revTPSS gives ordered W0.75Mo0.25 (Pm-3n) a mean atomic volume of 16.0 Å³ per atom.
DFT-PBEsol gives SrRhSn (P4/nmm) a density of electronic states g(E) within roughly 0.4 eV on either side of the Fermi level of 0.723 states/eV per atom.
rSCAN predicts that Ti3Sn (Pm-3m) (under uniaxial strain of +1% in the [111] direction) (remark: doubtful) has a mean carrier speed at the Fermi energy of 1.875 10⁵ m/s.
DFT (r2SCAN) predicts that ordered Fe3Al0.5Ga0.5Si2 (I4/mmm) has a density of electronic states g(E) within roughly 0.4 eV on either side of the Fermi level of 0.579 states/eV per atom.
vdW-DF3-opt2 predicts that RbLiWO4 (I-4) has an electron effective mass m* of 0.68 m_e.
hybrid DFT (HSE06) gives ordered CaSe0.8Te0.2 (Immm) (remark: doubtful) an electron effective mass m* of 0.37 m_e.
DFT-PBEsol predicts that Cd2Sn2As2BiSb (C2) (+1.2% uniaxial strain along [100]) has a mean atomic volume of 31.7 Å³ per atom.
TASK gives PdGeS4 (C2/m) a mh* (harmonic average over directions) of 0.831 m_e.
DFT (LDA) predicts that InPO4 (I41/amd) has a GH of 66.91 GPa, an isotropic Young's modulus in the Voigt–Reuss–Hill (VRH) scheme of 177.8 GPa, a single-crystal elastic constant C11 of 277.9 GPa, a single-crystal elastic constant C12 of 52.59 GPa and a single-crystal elastic constant C13 of 141.4 GPa.
hybrid DFT (HSE06) gives CrB2 (R-3m) a lowest Γ-point phonon frequency excluding acoustic modes (imaginary reported as negative) of 288.1 cm^-1.
r2SCAN+D4 predicts that B2S2Te9 (C2) has an E_f of 0.22 eV atom⁻¹.
DFT-PBEsol gives IrCu4Al3 (P3m1) a density of electronic states g(E) within roughly 0.2 eV on either side of the Fermi level of 0.355 states/eV per atom, a GH of 51.81 GPa, an isotropic Young's modulus in the Voigt–Reuss–Hill (VRH) scheme of 139.1 GPa, a single-crystal elastic constant C11 of 226.0 GPa, a single-crystal elastic constant C12 of 111.1 GPa and a single-crystal elastic constant C13 of 99.32 GPa.
vdW-DF3-opt1 gives VPd (P2/m) (remark: doubtful: the cells may differ in a second way, such as a distortion that only some of them made, so their differences needn't come from the stated change) a density of electronic states g(E) within roughly 0.4 eV on either side of the Fermi level of 1.015 states/eV per atom.
MGGAC gives Sr2HfS4 (Pbam) (under uniaxial strain of -1% in the [010] direction) a calculated electronic band gap of 2.14 eV.
HSE12s predicts that Y2ZrN3 (P-3m1) has a single-crystal elastic constant C33 of 423.1 GPa, a single-crystal elastic constant C44 of 157.2 GPa, a Poisson's ratio (Voigt–Reuss–Hill average) of 0.204, a longitudinal sound velocity vl (polycrystalline) of 8.055 km s⁻¹, a transverse wave speed cT in a polycrystalline solid of 4.910 km s⁻¹ and a Debye temperature derived from elastic moduli of 680.0 K.
WC predicts that Al4P3As (P-4m2) has an electron effective mass m* of 0.30 m_e.
DFT-PBEsol gives AgCuGa2 (Pmm2) a lowest Γ-point phonon frequency excluding acoustic modes (imaginary reported as negative) of 46.85 cm^-1.
SG4 predicts that Ca6Sn2O (Fm-3m) has a longitudinal sound velocity vl (polycrystalline) of 5.133 km s⁻¹, a transverse wave speed cT in a polycrystalline solid of 3.261 km s⁻¹ and a Debye temperature derived from elastic moduli of 360.5 K.
hybrid DFT (HSE06) gives ordered Mg0.25Cd0.75S (P-43m) a calculated electronic band gap of 2.68 eV.
HISS gives ordered AlAs0.6Sb0.4 (R3m) a calculated electronic band gap of 1.64 eV.
DFT (r2SCAN) gives K3NbS4 (I-43m) a lowest Γ-point phonon frequency excluding acoustic modes (imaginary reported as negative) of 54.04 cm^-1, a mean clamped-ion dielectric constant of 3.716, a directionally averaged long-wavelength refractive index of 1.928 and a birefringence (ne − no) of 0.000.
WC predicts that Sc2YAlO6 (R-3) has a mean atomic volume of 11.7 Å³ per atom.
DFT-PBEsol gives BaPbTe2 (R-3m) an E_f of -1.05 eV atom⁻¹.
PET-OMAD-S (machine-learned potential) predicts that Zr2Ta2Pt (I4/mmm) (remark: without LO-TO splitting) has a highest optical phonon frequency at Γ of 209 cm^-1.